{"formula": "TiIrO4", "sg": "I41md", "case": "(110) surface, 9.3 Å film", "xc": "SevenNet-0 (machine-learned potential)", "surface energy [J/m2]": 0.85}
{"formula": "hexagonal MnSn", "sg": "P6/mmm", "case": "(101̄0) surface plane, slab thickness = 12.3 Å", "xc": "hybrid DFT (HSE06)", "calculated band gap [eV]": 0.00}
{"formula": "monoclinic BaAgSbSe₃", "sg": "P2₁/m", "case": "(010) surface plane, slab thickness = 10.6 Å", "xc": "HLE17", "ionization potential [eV]": 5.58}
{"formula": "monoclinic SrCa₅S₆", "sg": "C2/m", "xc": "DFT (r2SCAN)", "hole mass (harmonic mean over directions) [m_e]": 0.531}
{"formula": "rhombohedral Ca₃UO₆", "sg": "R3̄", "case": "neutral uranium vacancy (site 1 of 2), 40 atoms per supercell", "xc": "DFT (r2SCAN)", "net spin moment of the cell [μB]": 6, "largest spin moment on one atom [μB]": 0.836}
{"formula": "alpha-PbO2", "sg": "Pbcn", "case": "C substituting for O, 1 in 16", "xc": "DFT (r2SCAN)", "lattice constant a [Å]": 5.286, "lattice constant b [Å]": 6.508, "lattice constant c [Å]": 5.492, "mean distance from the doped site to its 3 nearest neighbours [Å]": 2.065, "change in volume per atom [%]": 14.43}
{"formula": "monoclinic W₃SeS₄Te", "sg": "Cm", "xc": "rev-vdW-DF2", "calculated band gap [eV]": 0.91}
{"formula": "Au4CuGa", "sg": "Cmmm", "case": "(100) surface, 8.3 Å film", "xc": "HISS+SOC", "remark": "doubtful: it includes the strain energy of another functional's geometry", "surface energy [J/m2]": 1.02}
{"formula": "Bi2Sb4SeTe8", "case": "neutral Te-on-Bi antisite (next to 2 Se and 4 Te) in a sheet, 30-atom cell, from the pure elements", "xc": "DFT (PBEsol)", "formation energy [eV]": 1.31}
{"formula": "In2Bi2Se5", "sg": "P-3m1", "case": "Pb substituting for In, 1 in 14", "xc": "r²SCAN+D3(BJ)", "remark": "doubtful: it includes the strain energy of another functional's geometry", "substitution energy [eV]": -0.23}
{"formula": "monoclinic BaAgBiSe₃", "sg": "P2₁/m", "xc": "HISS", "calculated smallest direct gap [eV]": 1.838}
{"formula": "TeSe2", "case": "S substituting for Se in a sheet, 1 in 24", "xc": "DFT (LDA)", "ionization potential [eV]": 5.28}
{"formula": "Pd3S", "sg": "Cmcm", "xc": "WC", "density of states within about 0.4 eV of the Fermi level [states/eV per atom]": 0.566}
{"formula": "triclinic Sn₈Si₇C", "sg": "P1", "case": "gallium atom occupying a silicon lattice site (site 7 of 7), substituted fraction x = 1/14", "xc": "HSE12s", "density of states within about 0.4 eV of the Fermi level [states/eV per atom]": 0.103}
{"formula": "ZrSnS₄", "case": "nanosheet", "xc": "DFT (PBEsol)", "electron affinity [eV]": 6.30}
{"formula": "NaAcTe2", "sg": "R-3m", "case": "(11-20) surface, 4.7 Å film", "xc": "DFT (PBEsol)", "ionization potential [eV]": 4.94}